{"formula": "Zr2Fe3Si", "sg": "P6_3/mmc", "xc": "r2SCAN", "optical absorption per unit volume of a small spherical particle in water between 400 and 700 nm [μm²/μm³]": 13, "optical absorption per unit volume of a small spherical particle in water between 700 and 1350 nm [μm²/μm³]": 3.5}
{"formula": "RbKSiSe3", "sg": "C2/m", "xc": "r2SCAN+rVV10", "electric field gradient Vzz at Rb [×10²¹ V/m²]": 2.80, "Rb-site field-gradient asymmetry parameter": 0.01, "Rb NQCC (absolute value) [MHz]": 9.04, "highest Rb NQR frequency [MHz]": 4.52, "electric field gradient Vzz at K [×10²¹ V/m²]": 0.91, "K-site field-gradient asymmetry parameter": 0.71}
{"formula": "Co4Zn5", "sg": "I4/mmm", "xc": "r2SCAN", "shear modulus [GPa]": 61.9, "Young's modulus (Y) [GPa]": 162, "ν": 0.31, "crystal density [g cm⁻³]": 8.46, "bulk modulus (K) [GPa]": 138, "universal elastic anisotropy index": 2.0}
{"formula": "Ba2ScCl7", "sg": "P2_1", "xc": "r2SCAN+rVV10", "bulk modulus K [GPa]": 28}